Calculated properties

With PBEsol, we obtain for SrMg3PbN4 in P1, No. 1 (Cm ordering, 36% unlike pairs) (remark: doubtful: it relaxed to a cell whose proportions differ from the given one's by over 8%) an energy per atom referenced to the Cm-ordered phase with 46% unlike pairs of -0.001 meV atom⁻¹. With SevenNet-l3i5 (machine-learned potential), we obtain for Hg2Zn3Se2STe2 in P1, No. 1 (Cm ordering, 54% unlike pairs) an energy per atom referenced to the Cm-ordered phase with 46% unlike pairs of 0.814 meV atom⁻¹.